Computed values

PBE0 predicts that Na3 S2 Sb1 Se2 in Fmm2, #42 (remark: doubtful: it includes the strain energy of another functional's geometry) has a mixing energy relative to Na3SbS4 and Na3SbSe4 in the I-43m structure of -3.768 meV/atom.